Calculated properties

r²SCAN gives cubic perovskite SrIrO3 (Pm-3m) a ΔHf of -1.7 eV atom⁻¹.

r²SCAN+U+rVV10 gives tetragonal CoBr2 (I-42d) a maximum on-site magnetic moment of 2.59 μ_B, a saturation magnetization of 0.00 T and an energy advantage of parallel spin alignment over the best alternative arrangement of -26 meV per magnetic atom. Measurements on CoBr2 (hexagonal, P-3m1) find an ordered moment of 2.8 μB (for Co, neutron diffraction).

LDA against the same mixture predicts that tetragonal CsBrO4 (I4_1/amd) (compare: mixture) has an E(compound) − E(competing-phase mixture) in DFT-LDA of 169 meV per atom.

r²SCAN gives Li2MnFeO4 (I-4m2) a maximum on-site magnetic moment of 3.79 μ_B, a saturation magnetization of 0.00 T, a magnitude of the spin polarisation of the Fermi-level density of states of 0.0 % and an energy advantage of parallel spin alignment over the best alternative arrangement of -107 meV per magnetic atom.

GGA-PBE predicts that orthorhombic Tm3O4Br (Cmcm) has a volume per atom of 17 Å^3/atom.

r²SCAN+U gives MgFe3O2(PO4)2 (C2) a density of 3.86 g cm⁻³ and an energy relative to competing phases of 17 meV per atom.

r²SCAN predicts that orthorhombic NaLi2AgSe2 (Ibam) has a total magnetic moment per atom of 0.0 Bohr magnetons per atom.

r²SCAN gives tetragonal AcRu2Ge2 (I4/mmm) a ΔHf of -0.7 eV atom⁻¹.

r²SCAN+rVV10 predicts that tetragonal SrTc2As2 (I4/mmm) has a ΔHf of -0.6 eV atom⁻¹.

HSE gives tetragonal LiGaH4 (I4_1/a) a theoretical direct gap Eg^dir of 4.88 eV.

r²SCAN0 gives β-NaCaAlF6 a theoretical band-gap energy of 10.9 eV.

HSE gives monoclinic (SBr3)(BBr4) (Pc) a theoretical direct gap Eg^dir of 2.62 eV.

rev-vdW-DF2 gives Pb2PoBr2 (R-3m) a volume per atom of 36 Å^3/atom.

RPBE against the same mixture gives Cu2Mn3O8 (C2/m) (compare: mixture) a RPBE formation energy with respect to the mixture of competing phases of -3 meV per atom.

r²SCAN predicts that tetragonal Sc2MnCo4Al (P4/mmm) has a volume per atom of 13 Å^3/atom.

r²SCAN gives TlHg2GaSe4 (P-421c) a volume per atom of 29 Å^3/atom.

r²SCAN+U predicts that monoclinic RbCrICl2 (Pc) has a volume per atom of 31 Å^3/atom.

r²SCAN gives tetragonal Co2BeGe2 (I4/mmm) an elastic shear modulus of 74 GPa and a Young modulus of 192 GPa.

r²SCAN predicts that monoclinic Mg2Nb3F15 (P2/m) (remark: the magnetic order is undecided) has a maximum on-site magnetic moment of 0.80 μ_B, a saturation magnetization of 0.14 T, a magnitude of the spin polarisation of the Fermi-level density of states of 100 % and an energy advantage of parallel spin alignment over the best alternative arrangement of 0.0 meV per magnetic atom.

GGA-PBE gives rhombohedral FeCo3NiAl3 (R-3m) a density of 6.60 g cm⁻³, an energy relative to competing phases of 32 meV per atom, a cohesive energy (E_coh) of 4.84 eV atom⁻¹ and a N(EF) of 0.54 per eV per atom.

HSE gives orthorhombic K2PtTe (Cmcm) a theoretical direct gap Eg^dir of 2.05 eV, a density of 4.94 g cm⁻³ and an energy relative to competing phases of 97 meV per atom.

r²SCAN predicts that orthorhombic ReCoSi (Imma) has a total magnetic moment per atom of 0.0 Bohr magnetons per atom.

r²SCAN gives Lu3CuZn2In3 (P-62m) (element: H) a theoretical band gap after filling with hydrogen of 0.00 eV.

r²SCAN gives monoclinic LaTaO4 (C2/c) a total magnetic moment per atom of 0.0 Bohr magnetons per atom.

r²SCAN predicts that orthorhombic Rb2CuSb (Cmcm) has a volume per atom of 36 Å^3/atom.

r²SCAN predicts that sulvanite Cu3NbS4 (P-43m) has a density of 4.14 g cm⁻³, an energy relative to competing phases of -59 meV per atom and a cohesive energy (E_coh) of 4.46 eV atom⁻¹.

r²SCAN gives tetragonal Be3ReN4 (I-42m) a volume per atom of 9 Å^3/atom.

HSE gives P2O2F4 (P-1) a theoretical band-gap energy of 7.1 eV.

HSE gives monoclinic Na2BeB2O5 (C2/c) a theoretical band-gap energy of 6.8 eV.

r²SCAN predicts that scheelite GdTaO4 has a theoretical direct gap Eg^dir of 5.08 eV.

r²SCAN predicts that cubic Sr2AuBi (Fm-3m) has a density of 7.63 g cm⁻³, an energy relative to competing phases of 4 meV per atom and a cohesive energy (E_coh) of 3.30 eV atom⁻¹.

r²SCAN+rVV10 gives SrTh2I6 (C2/m) a ΔHf of -1.4 eV atom⁻¹.